DFT results

formula  functional  zero-point correction to the energy relative to the free gas (at the transition state for passing through) [eV]
one molecule of CH4 on freestanding holey graphene with one carbon hexagon removed and the 6 C atoms bordering the hole exchanged for O  r2SCAN+rVV10  0.103